First-principles data

Mg diffusion along the Σ19 (331)[1-10] symmetric tilt grain boundary in fcc Al was studied in GGA-PBEsol (remark: the same calculation in r2SCAN missed its lab check), where its relative energy of substitutional Mg, referenced to the most stable Mg state there equals 0.00 eV, its energy of the Mg–vacancy complex on Al sites above the most stable Mg configuration there equals 0.17 eV and its ΔE_int for Mg (interstitial or interstitialcy, relative to the most stable Mg state there) equals 0.29 eV.